With PBEsol at r²SCAN's lattice, we obtain for the C-C pair (C_O–C_O) in ferroelectric orthorhombic HfO2 (charge state +1, 4-fold coordinated O site, C1 symmetry) a bond length r(C–C) in the defect center of 1.320 Å.